Calculated properties

compound & symmetry & case & method & remark & diffusion activation energy Q of Re in the c direction at 300 °C (net atomic transport, not tracer) [eV] & log10 of the mass-transport (non-tracer) diffusion coefficient of Re along the c axis in cm²/s at 100 °C & log10 of the mass-transport (non-tracer) diffusion coefficient of Re along the c axis in cm²/s at 300 °C & log10 of the mass-transport (non-tracer) diffusion coefficient of Re along the c axis in cm²/s at 400 °C \\
\hline
intermetallic Al$_{6}$Re & Cmcm & stoichiometric compound & PBEsol + transition-state theory with r²SCAN vibrations & the same calculation in r2SCAN missed its lab check on diffusion in compounds; a lower path may exist & 4.27 & -55.6 & -35.5 & -29.9 \\